Calculated properties

According to r2SCAN, P at the Σ7 (21-30)[0001] symmetric tilt grain boundary in hcp Ru (substituting for Ru 1.1 Å from the boundary plane, one solute atom per 0.61 nm²) (remark: this method missed its lab check) has a ΔE_seg (bulk Ru substitutional reference, negative = exothermic segregation) of -1.40 eV.